DFT results

Q: What does DFT (PBEsol) give for IrCaLiH6 (F-43m, No. 216)?
A: The volume is 9.3 Å³ per atom.

Task: estimate the DFT (PBEsol) result for ZnRu2Ti3 (P4/mmm, No. 123).
Answer: shear modulus (Hill average) 92.46 GPa, Young's modulus (Hill average) 238.0 GPa, elastic constant C11 343.2 GPa, elastic constant C12 114.6 GPa, elastic constant C13 133.3 GPa and elastic constant C33 245.0 GPa